Computed values

With at 0 K, the Pockels tensor, we obtain for LiAuAs2I8 (No. 2) a largest linear electro-optic coefficient at constant strain of 0.00 pm/V, a best-direction ratio of clamped n³r to the dielectric constant along the field of 0.00 pm/V and a maximum n³r (clamped) of 0.00 pm/V.